Computed values

TiTe (P6_3/mmc) was studied in r²SCAN, where its formation enthalpy equals -0.76 eV/atom.